SnTa2O6 (space group P-31m), (0001)-oriented surface by r²SCAN+rVV10 -> surface energy per unit area 0.22 J m-2